First-principles data

We ran PET-OMAD-S (machine-learned potential) on a selenium-for-nitrogen substitution (Se_N) in TaNbN (tantalum niobium nitride) in P3m1 (1-in-9 replacement) and found that its energy of substitution is 4.58 eV.